Simulation summary

When RbGeH₃ in R3m, no. 160 is calculated with r²SCAN, static, by perturbation theory, the powder's static d is 2.24 pm/V and the static d for like polarisations in the best direction is 2.95 pm/V. We ran r²SCAN, static, by perturbation theory on Rb2PtH3Br3 in P31m and found that its powder's static d is 4.14 pm/V and its largest static d for like polarisations is 8.31 pm/V. When Rb₂LiVO₄ in Cc, no. 9 is calculated with r²SCAN, static, by perturbation theory, the powder's static d is 2.50 pm/V and the static d for like polarisations in the best direction is 3.80 pm/V. We ran r²SCAN, static, by perturbation theory on NaSnF3 in R3c and found that its powder's static d is 1.39 pm/V and its static d for like polarisations in the best direction is 2.57 pm/V. We ran r²SCAN, static, by perturbation theory on Rb₆HgTe₄ in P6₃mc, no. 186 and found that its powder's static d is 6.08 pm/V and its static d for like polarisations in the best direction is 14.96 pm/V. When GaThSbO6 in P312 is calculated with r²SCAN, static, by perturbation theory, the powder's static d is 0.96 pm/V and the largest static d for like polarisations is 1.39 pm/V. When Pb₃Sn(CO₃)₄ in R3m, no. 160 is calculated with r²SCAN, static, by perturbation theory, the powder's static d is 5.79 pm/V and the static d for like polarisations in the best direction is 8.76 pm/V. We ran r²SCAN, static, by perturbation theory on LiSrP in P6̄m2, no. 187 and found that its powder's static d is 0.63 pm/V and its largest static d for like polarisations is 0.92 pm/V. We ran r²SCAN, static, by perturbation theory on Li3BeTeCl3 in R3m and found that its powder's static d is 4.12 pm/V and its static d for like polarisations in the best direction is 5.30 pm/V. When In₂TiF₆ in P6₃mc, no. 186 is calculated with r²SCAN, static, by perturbation theory, the powder's static d is 0.89 pm/V and the static d for like polarisations in the best direction is 1.63 pm/V. When KCdAs₃O₆ in R3, no. 146 is calculated with r²SCAN, static, by perturbation theory, the powder's static d is 3.60 pm/V and the static d for like polarisations in the best direction is 5.34 pm/V. When Mo₃O₉·H₂O in Cm, no. 8 is calculated with r²SCAN, static, by perturbation theory, the powder's static d is 23.94 pm/V and the static d for like polarisations in the best direction is 35.17 pm/V. When CaNbO₃(OH) in Cm, no. 8 is calculated with r²SCAN, static, by perturbation theory, the powder's static d is 7.09 pm/V and the largest static d for like polarisations is 9.34 pm/V.